Simulation summary

The reaction WF6 → WF5* + F* at a full inhibitor layer of butanethiol (bound by BuSH → C4H9S* + ½ H2; 6.1 per nm²) on bare W(110) (1.48 nm² cell, gas at 10 Pa) was studied in transition-state theory on rev-vdW-DF2//r2SCAN+rVV10 (remark: not checked against measurements; from a constrained structure, not a true saddle; its electronic state is in doubt; the inhibitors move aside, over an unknown barrier; the top may be a constrained point on the way into the layer; with estimated vibrations), where its log10 of the probability of reaction per gas-surface collision at 400 °C equals -23.8. Within r2SCAN+rVV10, methoxo(methyl)bis(methylcyclopentadienyl)hafnium adsorbed on bare C54-TiSi2(001) (1.57 nm² cell) (remark: a lower, reacted state exists; the slab has a lower form) is found to have a shortest O–Ti distance between the molecule and the surface (O in the molecule, Ti in the surface) of 2.02 angstrom, a shortest C–Ti distance between the molecule and the surface (C in the molecule, Ti in the surface) of 2.64 angstrom, a maximum Hf-O bond elongation upon adsorption of 13 % and a net Bader charge of the adsorbed molecule of -0.30 e. Within rev-vdW-DF2//r2SCAN+rVV10, the reaction [C2H6N]* + MoO2Cl2 → Cl* + [C2H6N]MoO2Cl at a full inhibitor layer of (dimethylamino)trimethylsilane (bound by SiMe3(NMe2) + F* → C2H6N* + SiC3H9F; 2.5 per nm²), less one molecule per cell, on non-crystalline HfO2 with an areal fluorine density of 6.7 atoms nm⁻² (1.19 nm² of surface per supercell) (remark: not checked against measurements; one patch of a glass that a learned potential made; other bonds change too; the slab has a lower form) is found to have a reaction energy before product desorption, relative to the separated reactants of -2.05 eV and a net reaction energy with reactants and products at infinite separation of -0.87 eV. Within r2SCAN+rVV10, the reaction [C3H3N2]* + Ru(tmm)(CO)3 → [C3H3N2]Ru(tmm)(CO)2* + CO (Ru(tmm)(CO)3 = tricarbonyl(trimethylenemethane)ruthenium) at a full inhibitor layer of imidazole (bound by imidazole → C3H3N2* + ½ H2; 3.9 per nm²) on bare TiN(100) surface (1.78 nm² of surface per supercell) (remark: not checked against measurements; other bonds change too) is found to have a reaction energy before product desorption, relative to the separated reactants of 0.14 eV and a net reaction energy with reactants and products at infinite separation of 0.10 eV. Within r2SCAN+rVV10, tricarbonyl(trimethylenemethane)ruthenium adsorbed on a full inhibitor layer of octylphosphonic acid (bound by OctPO3H2 → PC8H18O3* + ½ H2; 5.7 per nm²) on Ru(0001) (clean surface) (1.57 nm² of surface per supercell) is found to have a minimum interatomic distance between C of the adsorbed molecule and H of the inhibitor layer of 2.72 angstrom, a height of the precursor Ru atom above the topmost heavy atom of the undisturbed layer of 2.9 angstrom and a net Bader charge of the adsorbed molecule of -0.01 e. The reaction C8H11O2Si* + H* → C6H6 + C2H6O2Si* at a full inhibitor layer of trimethoxy(phenyl)silane (bound by SiPh(OMe)3 + H* → SiC8H11O2* + CH4O; 1.8 per nm²) on amorphous Al2O3 with 7.2 OH per 100 Å² of surface (1.11 nm² of surface per supercell) was studied in optB88-vdW//r2SCAN+rVV10 (remark: r2SCAN+rVV10 missed its lab check on layers' densities and losses; one patch of a glass that a learned potential made; the slab has a lower form), where its activation barrier equals 1.33 eV and its ΔE_rxn (separated products) equals 1.47 eV. MoCl5 adsorbed on a full inhibitor layer of (dimethylamino)trimethylsilane (bound by SiMe3(NMe2) → SiC5H14N* + ½ H2; 1.9 per nm²), less one molecule per cell, on Cu(110) (clean surface) (1.08 nm² of surface per supercell) was studied in optB88-vdW//r2SCAN+rVV10 (remark: not checked against measurements; the inhibitors move aside, over an unknown barrier), where its molecular adsorption energy, E(surface + molecule) − E(surface) − E(molecule) equals -4.10 eV. Within transition-state theory on optB88-vdW//r2SCAN+rVV10, the reaction Ru(tmm)(CO)3 → Ru(tmm)(CO)2* + CO (Ru(tmm)(CO)3 = tricarbonyl(trimethylenemethane)ruthenium) at a full inhibitor layer of (dimethylamino)trimethylsilane (bound by SiMe3(NMe2) + H* → SiC3H9* + C2H7N; 2.5 per nm²), less one molecule per cell, on hydroxylated α-cristobalite SiO2(101) (4.9 single silanols/nm²) (in-plane cell area 1.63 nm², pressure of the gas 10 Pa) (remark: not checked against measurements; with estimated vibrations) is found to have a log10 of the first-order rate constant for reaction of the adsorbed species, in s⁻¹, at 250 °C of -3.5. The reaction MoOCl4 → MoOCl3* + Cl* (opening one of the surface's Si-Ge bonds) on Si0.5Ge0.5(100) with Si-OH and Ge-H on every dimer, zigzagging between the two sides of the row (1.22 nm² of surface per supercell) was studied in r2SCAN+rVV10 (remark: this method missed its lab check on barriers; a lower path may exist; one random arrangement of the alloy; the saddle covers only part of the step; the saddle may be that of another motion), where its ΔETS (vs. separated reactants) equals -0.53 eV. The reaction Ru(chd)(CO)3 → C9H7O3Ru* + H* (by C-H scission; Ru(chd)(CO)3 = tricarbonyl(1,3-cyclohexadiene)ruthenium) on Co(0001) (clean surface) (0.84 nm² of surface per supercell) was studied in RPBE//r2SCAN+rVV10 (remark: not checked against measurements), where its reaction energy before product desorption, relative to the separated reactants equals 0.45 eV. Within r2SCAN+rVV10, tetrakis(dimethylamido)hafnium adsorbed on Ir(111) (clean surface) (1.02 nm² of surface per supercell) is found to have a shortest Hf–Ir distance between the molecule and the surface (Hf in the molecule, Ir in the surface) of 2.85 angstrom, a shortest N–Ir distance between the molecule and the surface (N in the molecule, Ir in the surface) of 2.12 angstrom, a maximum Hf-N bond elongation upon adsorption of 15 % and a net Bader charge of the adsorbed molecule of 0.42 e. Within transition-state theory on rev-vdW-DF2//r2SCAN+rVV10, the reaction Ru(tmm)(CO)3 → C7H5O3Ru* + H* (by C-H scission; Ru(tmm)(CO)3 = tricarbonyl(trimethylenemethane)ruthenium) at a full inhibitor layer of ethanol (bound by EtOH → C2H5O* + ½ H2; 5.9 per nm²), less one molecule per cell, on Mo(110) (clean surface) (in-plane cell area 1.54 nm², pressure of the gas 10 Pa) (remark: not checked against measurements; a lower path may exist; from a constrained structure, not a true saddle; the inhibitors move aside, over an unknown barrier; the reference layer relaxed to a lower form; the top may be a constrained point on the way into the layer; with estimated vibrations) is found to have a log10 of the first-order rate constant for reaction of the adsorbed species, in s⁻¹, at 250 °C of 3.7.